{"formula": "YCu", "sg": "Pm-3m", "case": "(110) surface, 14.7 Å film", "xc": "r2SCAN", "density of electronic states g(E) within roughly 0.2 eV on either side of the Fermi level [states/eV per atom]": 0.731}
{"formula": "trigonal Si6CN7", "sg": "No. 143", "case": "far pair", "xc": "PBEsol", "pairwise interaction energy ΔE_int (positive = repulsive) [eV]": -0.712}
{"formula": "TiSe", "sg": "Pnma", "xc": "SevenNet-l3i5 (machine-learned potential)", "formation energy per atom [eV/atom]": -1.1, "measured": "TiSe (phase not stated): formation enthalpy = -222 kJ/mol (298.15 K, provisional value, uncertainty 42 kJ/mol, phase homogeneity range uncertain, calorimetry)"}
{"formula": "mitrofanovite Pt3Te4", "case": "P_{Te} (site 2 of 2), 1 in 16", "xc": "LDA", "density of electronic states g(E) within roughly 0.4 eV on either side of the Fermi level [states/eV per atom]": 0.365}